DFT results

1. (100)-oriented NiAgIn4 surface (space group I422), 10.2 Å film: PBE mean distance to the nearest neighbour 2.704 Å, distance between the film's outermost nuclei 8.790 Å, shortest distance between two atoms 2.636 Å
2. Ni2GeSi (space group Pmc21), (010) surface, 5.6 Å film: LDA mean distance to the nearest neighbour 2.240 Å, distance between the film's outermost nuclei 4.098 Å, shortest distance between two atoms 2.201 Å
3. (010)-oriented ZrTiO4 surface (space group Pc), 9.9 Å film: PBEsol mean distance to the nearest neighbour 1.893 Å, distance between the film's outermost nuclei 9.627 Å, shortest distance between two atoms 1.777 Å
4. (001)-oriented CaBi2 surface (space group Cmcm), 6.8 Å film: PBEsol mean distance to the nearest neighbour 3.240 Å, distance between the film's outermost nuclei 4.745 Å, shortest distance between two atoms 3.096 Å
5. (100)-oriented Ta5MoC6 surface (space group C2/m), 14.1 Å film: PBEsol mean distance to the nearest neighbour 2.159 Å, distance between the film's outermost nuclei 12.71 Å, shortest distance between two atoms 2.080 Å
6. (111)-oriented Pr surface (space group Fm-3m), 5.2 Å film: PBEsol mean distance to the nearest neighbour 3.177 Å, distance between the film's outermost nuclei 2.622 Å, shortest distance between two atoms 3.177 Å
7. (100)-oriented B3N2P surface (space group Imm2), 5.5 Å film: LDA mean distance to the nearest neighbour 1.557 Å, distance between the film's outermost nuclei 4.946 Å, shortest distance between two atoms 1.466 Å
8. WMo2S6 (space group Cm), sheet, 2 layers: PBE+D3(BJ) mean distance to the nearest neighbour 2.401 Å, height between the outermost atoms 9.180 Å, mean spacing of the layers 6.040 Å
9. (11-20)-oriented SrAlSi surface (space group P-6m2), 6.4 Å film: r2SCAN mean distance to the nearest neighbour 2.709 Å, distance between the film's outermost nuclei 4.585 Å, shortest distance between two atoms 2.404 Å
10. TaS2 (space group R-3m), sheet, 2 layers: PBE+D3(BJ) mean distance to the nearest neighbour 2.468 Å, height between the outermost atoms 9.060 Å, mean spacing of the layers 5.970 Å
11. Sn2ZnO3 (space group P21/m), sheet, 1 layer: PBE+D3(BJ) mean distance to the nearest neighbour 2.107 Å, height between the outermost atoms 3.028 Å, lattice constant a 3.796 Å, lattice constant b 11.54 Å
12. (100)-oriented SnGe surface (space group C2/m), 5.4 Å film: PBEsol mean distance to the nearest neighbour 2.769 Å, distance between the film's outermost nuclei 2.799 Å, shortest distance between two atoms 2.628 Å
13. LiGaCl4 (space group C2/m), sheet, 2 layers: PBE+D3(BJ) mean distance to the nearest neighbour 2.389 Å, height between the outermost atoms 8.644 Å, mean spacing of the layers 5.841 Å
14. (100)-oriented double perovskite LiSr2ReO6 surface (space group I4/m), 8.3 Å film: PBEsol mean distance to the nearest neighbour 1.947 Å, distance between the film's outermost nuclei 8.057 Å, shortest distance between two atoms 1.763 Å
15. (100)-oriented KMgAs surface (space group P4/nmm), 4.6 Å film: PBE mean distance to the nearest neighbour 2.812 Å, distance between the film's outermost nuclei 3.577 Å, shortest distance between two atoms 2.595 Å
16. FeCoPt2 (space group Pmmm), (110) surface, 8.8 Å film: PBE mean distance to the nearest neighbour 2.596 Å, distance between the film's outermost nuclei 6.643 Å, shortest distance between two atoms 2.547 Å